DFT results

DFT-r2SCAN run on trigonal Ga2InO6Y [P-3m1] finished: volume = 11.9 Å³/atom